DFT results

G₀W₀@HSE06 predicts that strontium magnesium fluoride (SrMgF$_{4}$) (P2$_{1}$, no. 4) (r2SCAN-optimized structure) has a calculated band gap of 12.12 eV.
r2SCAN0 gives EuCdGeS4 (Ama2) a calculated band gap of 3.32 eV. Measurements on it find a band gap of 2.5 eV (orthorhombic).